Simulation summary

At the r2SCAN level, MgZnSe2 (magnesium zinc selenide) (P3m1, No. 156) shows a CBM effective mass of 0.16 m₀.